We ran PBEsol on SrHOI in P63mc (at 3 GPa) and found that its lowest ω$_{opt}$(Γ) (< 0 if imaginary) is 31.99 cm⁻¹, its average electronic part of the relative permittivity is 3.788, its directionally averaged long-wavelength refractive index is 1.946 and its birefringence n$_{∥}$ − n$_{⊥}$ relative to the optic axis is -0.025.